compound  system  theory  lowest zone-centre optic mode frequency (negative when imaginary) [1/cm]
C54 RuAl2  ε = +1.5% along [010], all other strain components zero  HSE06  133.5